O vacancy near the interface of SiO2 on relaxed Si0.25Ge0.75(001), 0.1 Å into the Si0.25Ge0.75 from interface 1, total charge 0, reaction: Si-Si + H2 → Si-H + H-Si
functional: r2SCAN + transition-state theory with a kT/h prefactor
remark: one path at one site in one model; not checked against measurements
log10 of the zero-point-corrected reverse rate per second (at 125 °C): -6.8
log10 of the zero-point-corrected reverse rate per second (at 400 °C): 1.5